Calculated properties

InAl5Sb6 (Pm), neutral Sb vacancy (site 6 of 6), 48-atom cell | HLE17 | total spin moment ms of the cell 0.996 μB | largest on-site spin moment 0.127 μB
SnGeSeTe (R3m), neutral Te-on-Sn antisite, 28-atom cell | optB88-vdW (remark: doubtful: the moment doesn't fit the electron count, so bands are partly filled on this k-mesh) | total spin moment ms of the cell 0.514 μB | largest on-site spin moment 0.195 μB
cubic perovskite strontium metasilicate, Mn_{Si} defect, 1/8 substitution | PBEsol+SOC | total spin moment ms of the cell 2.999 μB | largest on-site spin moment 2.530 μB | maximum on-site orbital magnetic moment (absolute value) 0.027 μB
fergusonite LaNbO4 (C2/c), Hf substituting for Nb, 1 in 4 | DFT-LDA (remark: doubtful: the moment doesn't fit the electron count, so bands are partly filled on this k-mesh) | total spin moment ms of the cell 0.848 μB | largest on-site spin moment 0.171 μB
zircon-type lutetium orthovanadate, W_{Lu} defect, 1/6 substitution | TM | total spin moment ms of the cell 3.001 μB | largest on-site spin moment 1.217 μB
AlBaFGe (P4/nmm, no. 129), Cu_{i} (q = 0) defect, 32-atom supercell | r2SCAN+rVV10 (remark: doubtful) | total spin moment ms of the cell 0.000 μB | largest on-site spin moment 0.000 μB
FeO6Pd2, Ni_{Pd} defect in a sheet, 1/8 substitution | HISS | total spin moment ms of the cell 8 μB | largest on-site spin moment 2.012 μB
Ba2O9V3 (P2_1, no. 4), W_{V} defect (site 2 of 3), 1/6 substitution | HSE | total spin moment ms of the cell 3 μB
NaBa3Ru2O9 (P63/mmc), Ir substituting for Ru, 1 in 4 | r²SCAN (remark: not the ground state; doubtful) | total spin moment ms of the cell 5 μB | largest on-site spin moment 1.496 μB
zinc-blende ZnTe, Ge_{Te} defect, 1/16 substitution | HSE (remark: doubtful) | total spin moment ms of the cell 0.250 μB | largest on-site spin moment 0.052 μB
InFeB2O6 (R-3), Mg substituting for In, 1 in 7 | r²SCAN (remark: not the ground state) | total spin moment ms of the cell 34 μB | largest on-site spin moment 4.106 μB
Au2F8Sn, Hg_{Au} defect in a sheet, 1/6 substitution | r2SCAN+rVV10 | total spin moment ms of the cell 1 μB | largest on-site spin moment 0.362 μB
CdS5SeZn5 (R3, no. 146), Cu_{i} (q = 0) defect, 24-atom supercell | WC (remark: doubtful) | total spin moment ms of the cell 0.324 μB | largest on-site spin moment 0.057 μB
wurtzite zinc(II) oxide (P6_3mc, no. 186), Au_{Zn} defect, 1/18 substitution | r²SCAN | total spin moment ms of the cell 1 μB | largest on-site spin moment 0.282 μB
stannite-type Cu2ZnSnS4, Re replacing Sn, site fraction 1/5 | DFT-LDA | total spin moment ms of the cell 1.03 μB | largest on-site spin moment 0.555 μB
delafossite copper(I) aluminate (R-3m, no. 166), Zn_{Al} defect, 1/7 substitution | GGA-PBEsol | total spin moment ms of the cell 1 μB | largest on-site spin moment 0.117 μB